Within r²SCAN, GaScB2O6 (R-3) is found to have a second-order elastic constant C13 of 114.7 GPa, a second-order elastic constant C33 of 251.2 GPa, a second-order elastic constant C44 of 89.12 GPa, a polycrystalline Poisson's ratio ν (Hill average) of 0.280, a longitudinal wave velocity of the polycrystalline aggregate of 8.913 km/s and an aggregate shear-wave velocity V_S of 4.931 km/s.
Na3GaI4 (I4/mmm) (+1.5% uniaxial strain along [110]) was studied in HSE, where its calculated bandgap equals 2.75 eV.
Within LAK, BiInKCs (R3m) is found to have a V/N of 47.4 Å3/atom.
Within HSE, Co4ZnIn3 (P4/mmm) is found to have a bulk modulus K of 157 GPa.
Within BLYP, Ag3Ta2 (I4/mmm) (remark: doubtful: it includes the strain energy of another functional's geometry) is found to have an E_form of 0.37 eV atom⁻¹.
Within r2SCAN+rVV10, a 2D sheet of TiWSeS3 is found to have a DOS within ~0.2 eV of E_F of 0.464 states/eV per atom.
Within r²SCAN, AuTlRb2H6 (Fm-3m) is found to have an E_form of -0.06 eV atom⁻¹.
GaCuU (P-62m) was studied in HSE (remark: doubtful: it relaxed to a cell whose proportions differ from the given one's by over 8%), where its E_form equals -0.35 eV atom⁻¹.
Within r2SCAN+D3(BJ), C5H5BO4 (P21/c) (+1.2% biaxial strain in the (001) plane) is found to have a longest B bond length in the first coordination shell of 1.363 Å.
AlIrZrBe (F-43m) was studied in r²SCAN, where its strong-absorption onset (α = 10 μm⁻¹) equals 1.483 eV, its reflectance at 589 nm equals 50.30 %, its index of refraction at 589 nm equals 5.155, its optical constant k at λ = 589 nm equals 1.898, its index of refraction at 193 nm equals 1.637 and its optical constant k at λ = 193 nm equals 2.360.
Within MS0, ordered CrTeBr0.5I0.5 (Pmm2) (AFM, alternating (010) planes) is found to have a magnetic moment per atom of 0.00 μ_B/atom.
IrTiO3 (R-3m) was studied in GGA-PBEsol (remark: doubtful), where its cell length c equals 8.330 Å.
Within GGA-PBEsol, beta-CdUO4 (uniaxial strain ε = +1.6% along [001]) is found to have a calculated bandgap of 1.98 eV.
Within r²SCAN, MgK2I4 (Cmmm) is found to have a calculated minimum direct band gap of 3.860 eV.
Within GGA-PBEsol, zinc monoselenide (ZnSe) (strained +2.4% in shear between [110] and [001]) is found to have an E_strained − E_unstrained of 1.595 meV per atom and a shear component of the stress tensor of 0.954 GPa.
LuSb2O4Cl (P4/mmm) was studied in HSE, where its electron band mass equals 0.28 m_0.
Within GGA-PBEsol, Nb2NiAl3 (P63/mmc) is found to have a DOS within ~0.4 eV of E_F of 0.487 states/eV per atom.
RuCo3Eu2Si4 (C222) (uniaxial strain ε = +3% along [010]) was studied in GGA-PBEsol, where its unit-cell parameter a equals 5.536 Å, its lattice parameter b equals 10.17 Å, its cell length c equals 5.537 Å, its crystal density equals 7.398 g/cm^3, its average nearest-neighbor distance ⟨d_NN⟩ equals 2.423 Å and its shortest Ru–neighbor distance in the first coordination shell equals 2.322 Å.
Mo15Ta (Pm-3m) ((001) in-plane biaxial strain of +1%) was studied in r²SCAN, where its V/N equals 16.0 Å3/atom.
Within GGA-PBEsol, BiTh (R-3m) (uniaxial strain ε = +1% along [0001]) (remark: doubtful) is found to have an E_strained − E_unstrained of 0.778 meV per atom.
Within SevenNet-l3i5 (machine-learned potential), Pt3Cr2 (I4/mmm) is found to have a V/N of 14.1 Å3/atom.
Within r²SCAN, tantalum(II) oxide (TaO) (P4/nmm) is found to have a crystal density of 14.24 g/cm^3, an average nearest-neighbor distance ⟨d_NN⟩ of 2.192 Å, a unit-cell parameter a of 2.856 Å, a cell length c of 5.634 Å and a mean distance between the tantalum site and the 6 closest atoms of 2.338 Å.
Within MACE-MPA-0 (machine-learned potential), KNaPuCl6 (Cm) (+1% biaxial strain in the (001) plane) is found to have a V/N of 34.3 Å3/atom.
Cu3Co2Mo3 (R32) was studied in MACE-MPA-0 (machine-learned potential), where its G_VRH equals 66.27 GPa, its isotropic Young's modulus in the Voigt–Reuss–Hill (VRH) scheme equals 180.8 GPa, its second-order elastic constant C11 equals 292.0 GPa, its second-order elastic constant C12 equals 179.6 GPa, its second-order elastic constant C13 equals 188.2 GPa and its second-order elastic constant C33 equals 304.4 GPa.